Calculated properties

r²SCAN+rVV10 predicts that ferroelectric orthorhombic HfO₂(210) grown on Al(111) (remark: this method missed its lab check) has a film's out-of-plane static permittivity of 19.7. r²SCAN+rVV10 predicts that the Sb(0001)/TiO₂(001) (anatase structure) interface (remark: this method failed a lab check: a work of adhesion's change between two substrates) has a work of separation (WoS) of 0.34 J m-2, an adhesion energy W_ad (capped at twice the metal's surface energy) of 0.34 J m-2 and an equilibrium contact angle of 83 deg. r²SCAN+rVV10 predicts that SrF₂(111) grown on single-layer HfS₂ (remark: an idealized interface; this method failed its lab check) has an inverse interface capacitance 1/C_i (ions relaxed) of 6.2 m²/F and a ΔEOT in the static (relaxed-ion) limit of 2.1 Å. dielectric-dependent PBE0 predicts that the 4H-SiC/amorphous Si₀.₉Tm₀.₁O₁.₉₅ interface (remark: a learned potential made the glass; 4f levels left out) has a theoretical insulator bandgap E_g of 8.931 eV. r²SCAN+rVV10 predicts that Ag(111) on MoO2(010) (tugarinovite structure) has a work of separation (WoS) of 0.76 J m-2, an adhesion energy W_ad (capped at twice the metal's surface energy) of 0.76 J m-2, an equilibrium contact angle of 113 deg and an interface spacing of 2.18 Å. r²SCAN+rVV10 with HSE06 band edges gives the orthorhombic SrZrO₃(001)/Rb₂O(110) heterointerface a valence band offset of SrZrO₃ with respect to Rb₂O of -1.83 eV and a conduction band offset of SrZrO₃ with respect to Rb₂O of 0.72 eV. r²SCAN+rVV10 predicts that the Zr(0001)/Si₂N₂O(010) (sinoite type) interface has an interface spacing of 1.58 Å. r2SCAN predicts that largely disordered Mg3Mo on amorphous HfO2 with 4.5 O/nm² between them (remark: a learned potential made the glass; this method failed its lab check) has a Φ_m,eff of 3.494 eV.